[MACE-MPA-0 (machine-learned potential)] trilithium nitride (Li3N) [Pm-3m]: lowest zone-center optical phonon frequency (negative if imaginary) = 224.1 1/cm
[HSE06] Mg4RbSb3 [P4/mmm], under 8 GPa (remark: without LO-TO splitting): maximum zone-center phonon frequency (no LO-TO splitting) = 317 1/cm